Q: What does DFT-PBE give for a (010)-oriented surface of ordered Zr0.5Ti0.5NbN2 (C2/m, No. 12) (4.7 Å film)?
A: The vacuum work function is 3.6 eV.

Q: What does DFT (LDA) give for the (010) surface of ZrTiSi4 (Amm2) (7.1 Å film)?
A: The vacuum work function is 4.6 eV.

Q: What does optB86b-vdW give for a (100)-oriented surface of monoclinic CoGe (11.6 Å film)?
A: The vacuum work function is 4.7 eV.

Q: What does DFT (LDA) give for an isolated sheet of 1T-PtSSe (3 layers) (remark: doubtful)?
A: The vacuum work function is 5.8 eV.

Task: estimate the DFT-PBEsol result for a (100)-oriented surface of NaZn2Ga2 (I4/mmm, No. 139) (7.9 Å film).
Answer: vacuum work function 3.5 eV

Task: estimate the r²SCAN+rVV10 result for an isolated sheet of TaZrS4 (P2/m, No. 10) (1 layer).
Answer: vacuum work function 5.3 eV

Q: What does DFT (r2SCAN) give for a (100)-oriented surface of FePd2Ni4 (C2/m, No. 12) (4.2 Å film)?
A: The vacuum work function is 4.6 eV.

Task: estimate the DFT (r2SCAN) result for the (001) surface of CoNiAl2 (P21) (9.1 Å film).
Answer: vacuum work function 4.5 eV

Task: estimate the WC result for the (110) surface of NiCuAl2 (P4/mmm) (10.2 Å film).
Answer: vacuum work function 4.7 eV

Q: What does r²SCAN+rVV10 give for a (100)-oriented surface of D023 HfAl3 (6.0 Å film)?
A: The vacuum work function is 4.5 eV.

Task: estimate the optB88-vdW result for a sheet of WSTe (P63mc) (5 layers) (remark: doubtful).
Answer: vacuum work function 3.2 eV

Task: estimate the DFT-PBEsol result for a (010)-oriented surface of ordered Al0.5In0.25Ga0.25Te0.75Se0.25 (Immm, No. 71) (14.6 Å film).
Answer: vacuum work function 4.1 eV

Q: What does DFT-PBE give for a (11-20)-oriented surface of HfSi (P63/mmc, No. 194) (5.6 Å film)?
A: The vacuum work function is 4.2 eV.

Q: What does DFT (r2SCAN) give for a (010)-oriented surface of TaWMoP3 (Amm2, No. 38) (4.9 Å film)?
A: The vacuum work function is 4.6 eV.

Measurements on Fe2O3 (α, R-3c) find a work function of 4.5 eV (single crystal, (0001) face, ion-bombarded surface).
Task: estimate the r²SCAN+rVV10 result for a (0001)-oriented surface of Fe2O3 (R-3c, No. 167) (4.4 Å film) (remark: doubtful).
Answer: vacuum work function 3.6 eV

Task: estimate the r²SCAN+D3(BJ) result for a (100)-oriented surface of Mg3RuC4 (Immm, No. 71) (3.4 Å film).
Answer: vacuum work function 2.8 eV

Q: What does DFT-PBEsol give for a (001) slab of VNi2 (about 8 Å thick, with Ag for the outermost Ni)?
A: The vacuum work function is 4.5 eV.

Experimentally, ZrN (Fm-3m) has a work function of 3.9 eV.
Q: What does DFT (LDA) give for a (001)-oriented surface of rocksalt ZrN (13.7 Å film)?
A: The vacuum work function is 2.7 eV.

Q: What does AM05 give for a (001) slab of PtCu2Al2 (about 13 Å thick ({110} on the underlying tetragonal axes), with Co for the outermost Cu)?
A: The vacuum work function is 3.9 eV.

Q: What does r²SCAN+rVV10 give for a (11-20)-oriented surface of Co3Si2 (P-6m2, No. 187) (7.5 Å film) (remark: doubtful)?
A: The vacuum work function is 5.1 eV.

Task: estimate the DFT-PBE result for a (001)-oriented surface of MnP-type PtGe (Pnma, No. 62) (9.3 Å film).
Answer: vacuum work function 4.6 eV

Task: estimate the DFT-PBEsol result for the (110) surface of Ti2VN3 (I4/mmm) (8.3 Å film).
Answer: vacuum work function 3.1 eV

Task: estimate the DFT-PBE result for a (11-20) slab of CoNiSi4 (about 9 Å thick ({110} on the underlying cubic axes), with Pt for the outermost Co).
Answer: vacuum work function 4.9 eV

Q: What does DFT (LDA) give for a (110) slab of W (about 9 Å thick, with Mo for the outermost W)?
A: The vacuum work function is 4.9 eV.

Q: What does DFT (r2SCAN) give for a sheet of TiSTe (P3m1) (3 layers)?
A: The vacuum work function is 5.2 eV.

Task: estimate the DFT-PBEsol result for a (11-20)-oriented surface of BaSi2 (P6/mmm, No. 191) (6.2 Å film).
Answer: vacuum work function 3.3 eV

Task: estimate the DFT (LDA) result for a (110)-oriented surface of L10-ordered MnGa (11.3 Å film).
Answer: vacuum work function 4.7 eV

Q: What does optB88-vdW give for a (010)-oriented surface of ordered W0.6Mo0.4 (Fmmm, No. 69) (6.7 Å film)?
A: The vacuum work function is 5.0 eV.

Q: What does DFT (r2SCAN) give for a (11-20)-oriented surface of PdTe2 (P-3m1, No. 164) (8.1 Å film)?
A: The vacuum work function is 4.7 eV.

Task: estimate the DFT (r2SCAN) result for a (010)-oriented surface of Zr2Ti2VN5 (Imm2, No. 44) (6.5 Å film) (remark: doubtful).
Answer: vacuum work function 2.6 eV

Q: What does revPBE give for an isolated sheet of HfTe2 (P-3m1, No. 164) (2 layers)?
A: The vacuum work function is 4.6 eV.

Q: What does DFT (r2SCAN) give for a (100)-oriented surface of TiMoSi2 (Pmn21, No. 31) (3.9 Å film)?
A: The vacuum work function is 4.4 eV.